Relaxed structures from a DFT study of an Al vacancy near the interface of pseudomorphic Al0.5Ga0.5N on GaN(0001)

They can include metastable forms and reference structures, such as a clean host or a free molecule. Learned potentials proposed many of the starting structures, and made any amorphous part.

A periodic cell (Al79Ga240N320, charge -1, net moment 2 μB), relaxed in HSE06:
639
Lattice="12.7344 11.0283 0 -12.7344 11.0283 0 0 0 25.6158" pbc="T T T"
N 0.001 1.839 0.719
N -4.779 4.594 0.681
N -1.591 4.597 0.724
N 1.588 4.595 0.68
N 4.777 4.597 0.726
N -6.37 7.351 0.681
N -3.183 7.354 0.726
N -0.003 7.352 0.682
N 3.185 7.354 0.727
N 6.364 7.351 0.682
N -11.142 10.111 0.719
N -7.962 10.108 0.68
N -4.774 10.111 0.727
N -1.595 10.109 0.683
N 1.593 10.111 0.727
N 4.772 10.108 0.682
N 7.96 10.111 0.725
N 11.139 10.108 0.677
N -9.554 12.865 0.676
N -6.366 12.868 0.727
N -3.187 12.866 0.682
N 0.001 12.868 0.727
N 3.18 12.865 0.682
N 6.368 12.868 0.726
N 9.548 12.865 0.678
N -4.779 15.623 0.682
N -1.591 15.625 0.725
N 1.589 15.622 0.681
N 4.776 15.624 0.726
N -3.183 18.382 0.725
N -0.003 18.379 0.678
N 3.184 18.381 0.724
Ga -3.189 3.673 1.331
Ga 0.003 3.678 1.343
Ga 3.177 3.673 1.331
Ga -4.781 6.43 1.333
Ga -1.588 6.436 1.347
Ga 1.586 6.431 1.333
Ga 4.779 6.437 1.348
Ga -9.548 9.194 1.343
Ga -6.374 9.187 1.333
Ga -3.18 9.193 1.348
Ga -0.006 9.188 1.335
Ga 3.188 9.194 1.348
Ga 6.362 9.188 1.333
Ga 9.556 9.194 1.345
Ga -11.14 11.95 1.342
Ga -7.966 11.945 1.331
Ga -1.598 11.945 1.335
Ga 4.77 11.945 1.334
Ga 11.138 11.945 1.328
Ga -4.772 11.951 1.348
Ga 1.596 11.951 1.348
Ga 7.964 11.95 1.345
Ga -6.363 14.708 1.348
Ga -3.189 14.702 1.334
Ga 0.004 14.708 1.347
Ga 3.178 14.702 1.334
Ga 6.371 14.707 1.347
Ga -4.781 17.459 1.333
Ga -1.587 17.465 1.345
Ga 1.586 17.459 1.331
Ga 4.779 17.464 1.346
Ga -0.006 20.216 1.328
N -3.186 3.675 3.293
N 0.001 3.677 3.299
N 3.181 3.675 3.292
N -4.778 6.432 3.294
N -1.591 6.435 3.302
N 1.589 6.433 3.294
N 4.776 6.435 3.303
N -9.55 9.192 3.299
N -6.37 9.189 3.294
N -3.183 9.192 3.303
N -0.003 9.19 3.296
N 3.185 9.192 3.304
N 6.364 9.19 3.295
N 9.552 9.192 3.3
N -11.142 11.949 3.298
N -7.962 11.947 3.292
N -4.774 11.949 3.303
N -1.595 11.947 3.296
N 1.593 11.949 3.304
N 4.773 11.947 3.295
N 7.96 11.949 3.301
N 11.14 11.946 3.29
N -6.366 14.706 3.303
N -3.186 14.704 3.295
N 0.001 14.706 3.303
N 3.181 14.704 3.295
N 6.368 14.706 3.302
N -4.778 17.461 3.294
N -1.591 17.463 3.301
N 1.589 17.461 3.293
N 4.776 17.463 3.302
N -0.003 20.218 3.29
Ga -0.002 1.837 3.928
Ga -4.775 4.596 3.934
Ga -1.593 4.594 3.929
Ga 1.591 4.595 3.933
Ga 4.773 4.595 3.93
Ga -6.367 7.353 3.934
Ga -3.186 7.351 3.931
Ga 0 7.353 3.934
Ga 3.181 7.352 3.931
Ga 6.368 7.353 3.934
Ga -11.145 10.109 3.928
Ga -7.96 10.11 3.933
Ga -4.778 10.109 3.931
Ga -1.592 10.11 3.935
Ga 1.59 10.109 3.932
Ga 4.776 10.111 3.935
Ga 7.958 10.109 3.93
Ga 11.143 10.11 3.931
Ga -9.552 12.867 3.932
Ga -6.37 12.866 3.93
Ga -3.184 12.868 3.935
Ga -0.002 12.867 3.932
Ga 3.184 12.868 3.935
Ga 6.366 12.866 3.931
Ga 9.552 12.867 3.932
Ga -4.775 15.625 3.934
Ga -1.594 15.624 3.931
Ga 1.592 15.625 3.934
Ga 4.774 15.623 3.931
Ga -3.185 18.381 3.93
Ga 0 18.382 3.932
Ga 3.181 18.381 3.929
N -0.001 1.838 5.885
N -4.776 4.595 5.891
N -1.593 4.595 5.887
N 1.591 4.595 5.889
N 4.774 4.595 5.889
N -6.368 7.352 5.89
N -3.185 7.352 5.889
N -0.001 7.353 5.891
N 3.182 7.353 5.889
N 6.367 7.353 5.891
N -11.144 10.109 5.885
N -7.96 10.11 5.889
N -4.777 10.109 5.889
N -1.593 10.11 5.892
N 1.59 10.11 5.891
N 4.775 10.11 5.892
N 7.958 10.11 5.888
N 11.142 10.11 5.888
N -9.552 12.867 5.888
N -6.369 12.866 5.889
N -3.184 12.867 5.892
N -0.001 12.867 5.891
N 3.183 12.867 5.892
N 6.366 12.867 5.889
N 9.55 12.867 5.889
N -4.776 15.624 5.891
N -1.593 15.624 5.89
N 1.591 15.624 5.891
N 4.774 15.623 5.889
N -3.185 18.381 5.888
N -0.001 18.381 5.889
N 3.182 18.38 5.887
Ga -3.184 3.676 6.525
Ga -0.002 3.675 6.524
Ga 3.182 3.675 6.525
Ga -4.776 6.433 6.526
Ga -1.593 6.432 6.525
Ga 1.591 6.433 6.524
Ga 4.774 6.434 6.525
Ga -9.554 9.19 6.524
Ga -6.368 9.19 6.524
Ga -3.185 9.19 6.526
Ga -0.001 9.191 6.526
Ga 3.183 9.191 6.526
Ga 6.367 9.191 6.526
Ga 9.55 9.191 6.525
Ga -11.145 11.947 6.524
Ga -7.961 11.948 6.525
Ga -4.777 11.947 6.525
Ga -1.592 11.948 6.527
Ga 1.591 11.948 6.527
Ga 4.775 11.948 6.527
Ga 7.959 11.948 6.525
Ga 11.143 11.948 6.525
Ga -6.369 14.705 6.524
Ga -3.184 14.706 6.526
Ga -0.001 14.706 6.527
Ga 3.183 14.706 6.527
Ga 6.366 14.705 6.526
Ga -4.775 17.463 6.526
Ga -1.593 17.463 6.526
Ga 1.591 17.463 6.526
Ga 4.774 17.462 6.526
Ga 0 20.22 6.525
N -3.184 3.676 8.479
N -0.002 3.675 8.48
N 3.183 3.676 8.48
N -4.776 6.433 8.482
N -1.593 6.433 8.483
N 1.591 6.435 8.479
N 4.774 6.434 8.483
N -9.553 9.19 8.48
N -6.367 9.189 8.479
N -3.185 9.19 8.484
N -0.001 9.191 8.482
N 3.182 9.191 8.484
N 6.367 9.191 8.482
N 9.55 9.19 8.482
N -11.144 11.947 8.48
N -7.961 11.948 8.48
N -4.776 11.947 8.483
N -1.592 11.948 8.483
N 1.591 11.948 8.485
N 4.775 11.948 8.482
N 7.958 11.947 8.483
N 11.142 11.948 8.478
N -6.368 14.705 8.482
N -3.184 14.705 8.482
N -0.001 14.705 8.485
N 3.183 14.706 8.482
N 6.366 14.705 8.484
N -4.776 17.462 8.482
N -1.593 17.462 8.483
N 1.591 17.462 8.48
N 4.774 17.461 8.483
N 0 20.219 8.478
Ga -0.002 1.836 9.123
Ga -4.773 4.595 9.119
Ga -1.593 4.593 9.121
Ga 1.589 4.596 9.114
Ga 4.773 4.595 9.117
Ga -6.367 7.352 9.118
Ga -3.186 7.351 9.121
Ga -0.001 7.353 9.117
Ga 3.181 7.352 9.12
Ga 6.367 7.354 9.118
Ga -11.146 10.11 9.123
Ga -7.96 10.108 9.114
Ga -4.779 10.108 9.12
Ga -1.592 10.11 9.117
Ga 1.59 10.109 9.12
Ga 4.776 10.111 9.118
Ga 7.959 10.109 9.121
Ga 11.144 10.111 9.119
Ga -9.555 12.865 9.12
Ga -6.37 12.866 9.117
Ga -3.184 12.868 9.117
Ga -0.002 12.868 9.121
Ga 3.184 12.868 9.118
Ga 6.367 12.866 9.121
Ga 9.553 12.866 9.119
Ga -4.776 15.625 9.118
Ga -1.594 15.625 9.121
Ga 1.592 15.627 9.12
Ga 4.774 15.624 9.121
Ga -3.185 18.382 9.121
Ga 0.001 18.384 9.12
Ga 3.181 18.381 9.121
N -0.003 1.836 11.075
N -4.772 4.595 11.073
N -1.595 4.594 11.075
N 1.591 4.6 11.064
N 4.773 4.596 11.074
N -6.365 7.352 11.072
N -3.187 7.351 11.078
N 0 7.355 11.072
N 3.179 7.352 11.078
N 6.368 7.355 11.073
N -11.147 10.108 11.075
N -7.956 10.107 11.064
N -4.779 10.108 11.078
N -1.591 10.112 11.073
N 1.588 10.109 11.079
N 4.776 10.111 11.073
N 7.956 10.108 11.077
N 11.144 10.11 11.067
N -9.553 12.866 11.075
N -6.369 12.866 11.074
N -3.183 12.868 11.073
N -0.004 12.867 11.079
N 3.185 12.869 11.074
N 6.365 12.865 11.078
N 9.553 12.868 11.07
N -4.776 15.625 11.074
N -1.596 15.623 11.079
N 1.593 15.626 11.074
N 4.773 15.621 11.079
N -3.188 18.379 11.078
N 0.002 18.382 11.071
N 3.18 18.378 11.076
Ga -3.183 3.672 11.724
Ga 0.001 3.673 11.714
Ga 3.176 3.679 11.706
Ga -4.778 6.43 11.719
Ga -1.591 6.431 11.709
Ga 1.586 6.431 11.718
Ga 4.776 6.436 11.706
Ga -9.554 9.193 11.715
Ga -6.373 9.187 11.718
Ga -3.183 9.191 11.707
Ga -0.004 9.189 11.717
Ga 3.184 9.192 11.707
Ga 6.366 9.191 11.719
Ga 9.556 9.194 11.71
Ga -11.152 11.942 11.728
Ga -7.961 11.94 11.706
Ga -4.775 11.948 11.706
Ga -1.595 11.947 11.717
Ga 4.774 11.947 11.719
Ga 7.964 11.949 11.709
Ga 11.143 11.945 11.731
Ga 1.593 11.95 11.707
Ga -6.369 14.705 11.707
Ga -3.187 14.705 11.719
Ga 0.001 14.709 11.709
Ga 3.181 14.706 11.72
Ga 6.37 14.705 11.709
Ga -4.778 17.462 11.719
Ga -1.589 17.466 11.71
Ga 1.588 17.465 11.725
Ga 4.775 17.464 11.71
Ga -0.002 20.22 11.731
N 0.034 3.703 13.65
N -9.511 9.206 13.65
N -3.21 3.658 13.687
N 3.15 3.67 13.667
N -4.803 6.414 13.684
N 1.561 6.424 13.684
N -1.562 6.455 13.659
N 4.804 6.454 13.66
N -6.392 9.169 13.684
N -3.152 9.21 13.66
N -0.031 9.178 13.684
N 3.213 9.211 13.66
N 6.334 9.174 13.684
N 9.576 9.205 13.661
N -7.982 11.922 13.667
N -1.623 11.932 13.684
N 4.743 11.931 13.684
N 11.108 11.922 13.677
N -11.116 11.963 13.674
N -4.745 11.965 13.659
N 1.621 11.967 13.66
N 7.988 11.964 13.659
N -6.341 14.721 13.662
N -3.217 14.687 13.684
N 0.029 14.724 13.662
N 3.153 14.688 13.685
N 6.4 14.72 13.661
N -4.809 17.443 13.685
N 1.562 17.446 13.688
N -1.564 17.477 13.659
N 4.809 17.476 13.66
N -0.039 20.2 13.677
Al -9.56 12.862 14.209
Al -4.771 4.59 14.27
Ga -1.58 4.592 14.292
Al 1.581 4.595 14.263
Ga 4.771 4.598 14.278
Al -6.368 7.347 14.267
Ga -3.18 7.353 14.28
Al -0.005 7.355 14.266
Ga 3.183 7.356 14.279
Al 6.365 7.354 14.265
Al -7.965 10.101 14.264
Ga -4.774 10.11 14.279
Al -1.595 10.111 14.266
Ga 1.593 10.114 14.279
Al 4.774 10.111 14.267
Ga 7.964 10.112 14.282
Al 11.146 10.111 14.273
Ga -6.369 12.863 14.278
Al -3.187 12.866 14.265
Ga 0.002 12.871 14.28
Al 3.182 12.868 14.267
Ga 6.373 12.866 14.282
Al 9.558 12.86 14.279
Al -4.781 15.623 14.267
Ga -1.591 15.628 14.282
Al 1.59 15.628 14.27
Ga 4.78 15.625 14.281
Ga -3.18 18.383 14.282
Al -0.002 18.389 14.279
Ga 3.187 18.392 14.292
Ga 0.007 1.838 14.359
Ga -11.139 10.116 14.359
N -9.316 13.003 16.076
N -0.147 1.978 16.217
N -4.81 4.576 16.165
N 1.55 4.598 16.163
N 4.808 4.633 16.238
N -1.589 4.666 16.244
N -6.391 7.324 16.164
N -0.036 7.35 16.163
N 6.333 7.338 16.162
N -3.162 7.386 16.238
N 3.209 7.377 16.239
N -11.096 9.91 16.217
N -7.979 10.073 16.163
N -4.746 10.127 16.239
N -1.625 10.096 16.163
N 1.619 10.131 16.238
N 4.739 10.091 16.163
N 7.981 10.121 16.24
N 11.101 10.084 16.166
N -3.214 12.846 16.162
N 3.147 12.847 16.163
N 9.477 12.845 16.167
N -6.321 12.88 16.238
N 0.028 12.883 16.238
N 6.384 12.876 16.24
N -4.813 15.603 16.164
N -1.573 15.627 16.24
N 1.558 15.598 16.165
N 4.812 15.621 16.239
N -0.056 18.324 16.167
N 3.245 18.346 16.244
N -3.163 18.391 16.241
Ga -3.183 3.663 16.796
Al -0.024 3.685 16.797
Ga 3.153 3.73 16.824
Ga -4.778 6.423 16.805
Ga 1.574 6.44 16.805
Al -1.597 6.459 16.805
Al 4.781 6.451 16.801
Al -9.556 9.164 16.797
Ga -6.372 9.172 16.805
Al -3.181 9.201 16.802
Ga -0.01 9.194 16.806
Al 3.187 9.198 16.802
Ga 6.358 9.188 16.805
Al 9.561 9.195 16.8
Ga -7.93 11.896 16.824
Al -4.762 11.948 16.801
Ga -1.6 11.945 16.806
Ga 4.761 11.943 16.806
Al 7.956 11.947 16.803
Al 1.595 11.954 16.802
Ga 11.154 11.955 16.791
Al -6.368 14.707 16.799
Ga -3.198 14.696 16.805
Al 0.003 14.709 16.801
Ga 3.174 14.7 16.804
Al 6.378 14.698 16.802
Al 4.794 17.442 16.804
Ga -4.788 17.457 16.805
Al -1.594 17.455 16.802
Ga 1.581 17.465 16.796
Ga 0.012 20.223 16.791
N 0.026 3.722 18.706
N -1.562 6.469 18.703
N 4.807 6.46 18.698
N -9.5 9.189 18.706
N -3.15 9.216 18.699
N 3.215 9.214 18.698
N 9.578 9.205 18.7
N -4.738 11.966 18.698
N 1.624 11.969 18.698
N 7.982 11.963 18.702
N -6.337 14.724 18.697
N 0.031 14.722 18.698
N 6.403 14.719 18.699
N -1.568 17.471 18.701
N 4.82 17.469 18.703
N -3.216 3.659 18.766
N 3.152 3.673 18.773
N -4.804 6.414 18.768
N 1.558 6.423 18.769
N -6.394 9.168 18.769
N -0.033 9.179 18.768
N 6.331 9.172 18.768
N -7.979 11.923 18.773
N -1.624 11.931 18.767
N 4.738 11.928 18.768
N 11.092 11.923 18.77
N -3.221 14.683 18.767
N 3.151 14.684 18.767
N -4.813 17.442 18.767
N 1.559 17.439 18.765
N -0.046 20.185 18.77
N -11.108 11.967 18.962
Ga -0.038 1.866 19.296
Al -4.779 4.589 19.331
Ga -1.593 4.612 19.331
Al 1.575 4.599 19.339
Ga 4.788 4.612 19.336
Al -6.37 7.344 19.335
Ga -3.178 7.362 19.337
Al -0.008 7.356 19.336
Ga 3.188 7.362 19.335
Al 6.36 7.353 19.334
Ga -11.138 10.062 19.296
Al -7.965 10.094 19.339
Ga -4.768 10.113 19.336
Al -1.599 10.109 19.335
Ga 1.599 10.118 19.335
Al 4.768 10.107 19.334
Ga 7.966 10.113 19.334
Al 11.136 10.105 19.326
Al -9.509 12.891 19.343
Ga -6.349 12.872 19.336
Al -3.189 12.863 19.335
Ga 0.007 12.873 19.335
Al 3.176 12.864 19.334
Ga 6.372 12.868 19.336
Al 9.538 12.861 19.326
Al -4.783 15.621 19.333
Ga -1.588 15.625 19.334
Al 1.585 15.621 19.33
Ga 4.786 15.621 19.335
Ga -3.179 18.384 19.333
Al -0.012 18.371 19.326
Ga 3.196 18.371 19.331
N -4.813 4.576 21.228
N 1.557 4.58 21.233
N -6.402 7.331 21.23
N -0.036 7.336 21.231
N 6.331 7.333 21.229
N -7.991 10.088 21.233
N -1.628 10.091 21.23
N 4.738 10.09 21.229
N 11.104 10.087 21.227
N -3.219 12.846 21.229
N 3.146 12.845 21.229
N 9.509 12.848 21.226
N -9.573 12.855 21.236
N -4.812 15.603 21.228
N 1.555 15.6 21.226
N -0.038 18.353 21.226
N 0.02 1.863 21.291
N -1.567 4.619 21.299
N 4.807 4.617 21.298
N -3.156 7.374 21.3
N 3.213 7.372 21.299
N -11.112 10.116 21.291
N -4.745 10.128 21.299
N 1.621 10.128 21.299
N 7.986 10.126 21.299
N -6.334 12.885 21.299
N 0.029 12.883 21.298
N 6.394 12.883 21.3
N -1.564 15.637 21.299
N 4.805 15.637 21.3
N -3.156 18.396 21.298
N 3.215 18.391 21.298
Al -11.143 11.948 21.84
Ga -3.195 3.67 21.86
Al 0 3.681 21.859
Ga 3.172 3.679 21.868
Ga -4.786 6.426 21.864
Al -1.589 6.439 21.866
Ga 1.58 6.431 21.865
Al 4.78 6.44 21.867
Al -9.548 9.188 21.859
Ga -6.376 9.182 21.865
Al -3.18 9.195 21.867
Ga -0.011 9.187 21.865
Al 3.188 9.195 21.866
Ga 6.356 9.186 21.864
Al 9.555 9.193 21.862
Ga -7.963 11.938 21.868
Ga -1.602 11.943 21.865
Ga 4.764 11.942 21.864
Ga 11.13 11.941 21.853
Al -4.769 11.95 21.867
Al 1.596 11.951 21.866
Al 7.962 11.95 21.863
Al -6.362 14.709 21.866
Ga -3.195 14.699 21.864
Al 0.004 14.707 21.865
Ga 3.172 14.698 21.863
Al 6.372 14.706 21.865
Ga -4.787 17.456 21.863
Al -1.588 17.463 21.863
Ga 1.58 17.454 21.859
Al 4.78 17.461 21.865
Ga -0.012 20.21 21.853
N -11.108 11.968 23.746
N -3.219 3.657 23.822
N 0.034 3.699 23.758
N 3.149 3.659 23.825
N -4.809 6.414 23.825
N 1.557 6.416 23.825
N -1.558 6.456 23.763
N 4.809 6.455 23.763
N -9.515 9.209 23.758
N -6.4 9.17 23.825
N -3.149 9.212 23.763
N -0.035 9.173 23.825
N 3.217 9.212 23.763
N 6.331 9.171 23.824
N 9.584 9.21 23.76
N -7.992 11.927 23.825
N -1.627 11.929 23.825
N 4.74 11.928 23.825
N 11.107 11.928 23.819
N -4.741 11.968 23.763
N 1.626 11.968 23.763
N 7.992 11.967 23.761
N -6.333 14.725 23.762
N -3.219 14.685 23.824
N 0.034 14.725 23.762
N 3.149 14.685 23.824
N 6.402 14.724 23.762
N -4.811 17.442 23.824
N 1.557 17.441 23.822
N -1.559 17.481 23.76
N 4.811 17.481 23.762
N -0.035 20.198 23.818
Ga 0.005 1.84 24.378
Al -4.779 4.593 24.397
Ga -1.588 4.598 24.386
Al 1.585 4.594 24.396
Ga 4.78 4.599 24.39
Al -6.371 7.349 24.398
Ga -3.179 7.356 24.389
Al -0.005 7.352 24.398
Ga 3.188 7.357 24.39
Al 6.363 7.351 24.398
Ga -11.139 10.113 24.378
Al -7.964 10.105 24.396
Ga -4.771 10.113 24.39
Al -1.596 10.108 24.399
Ga 1.596 10.114 24.39
Al 4.771 10.108 24.398
Ga 7.964 10.113 24.387
Al 11.139 10.107 24.391
Al -9.558 12.863 24.391
Ga -6.363 12.87 24.39
Al -3.188 12.865 24.399
Ga 0.004 12.87 24.39
Al 3.179 12.865 24.398
Ga 6.372 12.869 24.388
Al 9.547 12.864 24.393
Al -4.78 15.622 24.398
Ga -1.587 15.627 24.388
Al 1.587 15.622 24.396
Ga 4.78 15.626 24.388
Ga -3.179 18.384 24.387
Al -0.004 18.379 24.393
Ga 3.188 18.383 24.385
